Simulation summary

PBEsol gives SnSiO₄ (P2, monoclinic) a calculated band gap of 2.65 eV.

r²SCAN predicts that Cd₅HgS₃Te₃ (P3m1, trigonal) (+1% biaxial strain parallel to (112̄0)) has a calculated band gap of 0.00 eV.

PBEsol0 gives AlBN2 (P-6m2) (at 2 GPa) a calculated band gap of 3.97 eV.

revPBE predicts that Na₃Cl₂F (I4/mmm, tetragonal) has a calculated band gap of 5.31 eV.

r2SCAN+D3(BJ) predicts that In₃GaTe₂S₂ (P3m1, trigonal) (+1.5% biaxial strain parallel to (0001)) has a calculated band gap of 0.67 eV.

optB88-vdW gives HfZrTiGeO₈ (I4̄, tetragonal) (-0.75% uniaxial deformation along [001]) a calculated band gap of 3.14 eV.

HSE06 predicts that CdZnO2 (P-4m2) has a calculated band gap of 1.45 eV.

r2SCAN+rVV10 predicts that L12 TiPd₃ has a calculated band gap of 0.00 eV.

r²SCAN gives Zr₂Si₄C₅ (R3̄m, rhombohedral) a calculated band gap of 0.00 eV.

PBE+D4 predicts that Al2CS (R3m) (-1% uniaxial strain along [1-100]) has a calculated band gap of 0.84 eV.

PW91 gives Al₂TaNbO₈ (Cm, monoclinic) (-4.5% uniaxial deformation along [010]) a calculated band gap of 3.73 eV.

HSE06@PBE gives MgZnO₂ (Cm, monoclinic) (+3% biaxial strain parallel to (001)) a calculated band gap of 3.52 eV. Experimentally, Mg0.5Zn0.5O (alloy) has a band gap of 4.5 eV (film).

rev-vdW-DF2 predicts that NiFe (P6̄m2, hexagonal) has a calculated band gap of 0.00 eV.

HSE06 predicts that Ti2N2Se (Cmc21) has a calculated band gap of 1.61 eV.

PBEsol gives CuW₂O₆ (Fm3̄m, cubic) a calculated band gap of 0.00 eV.

HSE06@PBE gives β-Si3N4 (P63/m) (-1.5% biaxial strain in the (0001) plane) a calculated band gap of 5.45 eV. Measurements on unstrained Si3N4 (amorphous) find a band gap of 5.0 eV (approximate value).

SCAN gives Ba₂RuTaO₆ (P4/mmm, tetragonal) (+3% (001) biaxial strain, out-of-plane dimension fixed) a calculated band gap of 0.00 eV.

PBE+D3(BJ) predicts that Cd₄S₂SeTe (P3m1, trigonal) (P3m1-ordered, unlike-pair fraction 20%) (remark: doubtful: so small a gap may close between the k-points) has a calculated band gap of 0.02 eV.

AM05 gives B1 CdS a calculated band gap of 0.16 eV. In the lab, CdS (hexagonal) shows a band gap of 2.5 eV (direct, bulk).

HSE06 predicts that Al₄P₂AsSb (R3m, rhombohedral) has a calculated band gap of 0.88 eV.

B3LYP predicts that SrCeO₃ (P3m1, trigonal) (+2.4% biaxial strain parallel to (0001)) has a calculated band gap of 3.54 eV.

PBE predicts that trigonal Mg₃As₂ has a calculated band gap of 0.95 eV. Experimentally, Mg3As2 (cubic, Ia-3) has a band gap of 2.6 eV.

LDA gives NaCuH2O2 (P-4m2) a calculated band gap of 0.00 eV.

HSE06@PBE predicts that SnSiC₂ (P3̄m1, trigonal) has a calculated band gap of 1.41 eV.